Simulation summary

| formula | space group | case | theory | remark | net unpaired spin inside the atomic Voronoi polyhedron [electrons] |
|---|---|---|---|---|---|
| diamond cubic Si | Fd-3m, cubic | Sn_Si–C_i complex, charge -1, spin 1/2, about Cs symmetry, nucleus: Si with 1 C at 1.76 Å and 2 Si at 2.29 Å, with the most spin | DD-PBE0 on HSE06 geometries | probably depends on the cell's size | 0.280 |